DFT results

When VPtNi (space group Imm2, no. 44) (+2% [100] uniaxial strain) is calculated with DFT (PBEsol), the volume is 12.7 Å³/atom.
When Hf3Al3C5 (space group P6_3/mmc, no. 194) is calculated with r2SCAN meta-GGA, the volume is 11.9 Å³/atom.
We ran DFT-LDA on HfTiNbN3 (space group P-3m1, no. 164) (P-3m1-ordered, unlike-pair fraction 33%) and found that its density of states within about 0.4 eV of the Fermi level is 0.403 states/eV per atom.
We ran r2SCAN meta-GGA on Ba2Sb2O5 (space group P2_1/c, no. 14) (biaxially strained by +1% in the (001) plane) and found that its energy relative to the unstrained cell is 1.463 meV/atom and its mean in-plane stress, positive in tension is 1.449 GPa.
When AlB2As3 (space group Cmc21) (at 16 GPa) is calculated with r2SCAN meta-GGA, the lattice constant a is 3.388 Å, the lattice constant b is 18.54 Å, the lattice constant c is 5.586 Å, the density is 5.175 g/cm³, the mean distance to the nearest neighbour is 2.061 Å and the mean distance from the As site to its first shell of neighbours is 2.039 Å.
When CdZnO2 (space group P4/mmm, no. 123) is calculated with r2SCAN meta-GGA (remark: doubtful: it includes the strain energy of another functional's geometry), the formation energy is -1.14 eV/atom.
When HfWNb2O8 (space group Cmm2, no. 35) is calculated with DFT (PBEsol), the calculated band gap is 0.00 eV.
We ran PBE+D3(BJ) on WMo3S7Se (space group P3m1, no. 156) (ε = -4.5% along [1-100], all other strain components zero) and found that its mean distance to the nearest neighbour is 2.379 Å, its shortest distance from S to its first shell of neighbours is 2.361 Å and its longest distance from S to its first shell of neighbours is 2.405 Å.
We ran optB88-vdW on Hf2CSi (space group Pmmn) and found that its density of states within about 0.2 eV of the Fermi level is 0.232 states/eV per atom.
When NbVSi2 (space group Pmmm, no. 47) is calculated with DFT (PBEsol) (remark: doubtful: it includes the strain energy of another functional's geometry), the formation energy is -0.36 eV/atom.
When ZrW2NbC4 (space group Pmm2, no. 25) (external pressure of 5 GPa) is calculated with PET-OMat-S (machine-learned potential), the volume is 11.3 Å³/atom.
We ran optB88-vdW on TaNbTe4 (space group P-6m2) (+1% biaxial strain in the (0001) plane) and found that its density of states within about 0.2 eV of the Fermi level is 0.989 states/eV per atom.
We ran PET-MAD-S 1.6 (machine-learned potential) on ZrTi3Si4 (space group Pm, no. 6) (biaxially strained by -2.4% in the (100) plane) and found that its energy relative to the unstrained cell is 17.40 meV/atom and its mean in-plane stress, positive in tension is -7.779 GPa.
We ran SevenNet-l3i5 (machine-learned potential) on CoCu (space group P-6m2, no. 187) and found that its formation energy is 0.12 eV/atom.
We ran MACE-MPA-0+D3(BJ) (machine-learned potential) on Zn2HfSnO6 (space group R3, no. 146) (external pressure of 4 GPa) and found that its volume is 11.4 Å³/atom.
We ran DFT-LDA on Mg3ZnO4 (space group Cm) and found that its calculated band gap is 2.39 eV.
We ran PET-MAD-S 1.6 (machine-learned potential) on LaRu2Cd2B (space group P4/mmm, no. 123) and found that its formation energy is -0.20 eV/atom.
We ran optB86b-vdW+U on VSe (space group Cmcm) and found that its net magnetic moment is 0.00 μB/atom.
When Ba2TiSnO6 (space group Pmm2, no. 25) is calculated with GW (G0W0 from PBE), the calculated smallest direct gap is 3.705 eV.
We ran DFT-LDA on Ga3Al3PAs5 (space group P3m1, no. 156) (remark: doubtful) and found that its static dielectric constant is 13.3.
We ran DFT (PBEsol) on PdCoSi4 (space group R-3m, no. 166) (external pressure of 1.5 GPa) and found that its volume is 13.9 Å³/atom.
We ran DFT (PBEsol) on Zn2SSe (space group R-3m, no. 166) and found that its volume is 17.1 Å³/atom.
When NbRuCo3Cu3 (space group P-4m2, no. 115) is calculated with DFT (PBEsol), the net magnetic moment is 0.45 μB/atom.
When HfTi4Se10 (space group P-3m1, no. 164) (+0.75% [1-100] uniaxial strain) is calculated with optB88-vdW, the density of states within about 0.4 eV of the Fermi level is 0.284 states/eV per atom.
When AsPN2Br4 (space group Cm, no. 8) is calculated with PET-MAD-S 1.6+D3(BJ) (machine-learned potential), the volume is 27.9 Å³/atom.
We ran optB88-vdW on Sn2CdZnO4 (space group P4/mmm, no. 123) and found that its volume is 14.6 Å³/atom.
When w-BN (biaxially strained by -0.8% in the (10-10) plane) is calculated with r²SCAN+D3(BJ)-ATM, the lowest optical phonon at the zone centre (negative if imaginary) is 488.9 cm⁻¹ and the mean electronic relative permittivity is 4.441. In experiments on unstrained BN (phase not stated), the electronic permittivity is 4.5.
When NiPdIn2 (space group C2/m, no. 12) is calculated with DFT-LDA, the density of states within about 0.4 eV of the Fermi level is 0.447 states/eV per atom.
We ran DFT (PBEsol) on Pd6GeSi2 (space group P-6, no. 174) (biaxially strained by +1.5% in the (0001) plane) and found that its volume is 14.4 Å³/atom.
We ran DFT (PBEsol) on BNO4 (space group I-4, no. 82) and found that its lowest optical phonon at the zone centre (negative if imaginary) is 303.4 cm⁻¹, its mean electronic relative permittivity is 3.312, its long-wavelength refractive index (mean over directions) is 1.820 and its birefringence (extraordinary less ordinary index) is 0.004.
When FeMn2 (space group P-3m1) is calculated with rVV10 (remark: doubtful), the volume is 10.7 Å³/atom.
When β-LiAl (external pressure of 4 GPa) is calculated with r2SCAN meta-GGA, the volume is 14.8 Å³/atom.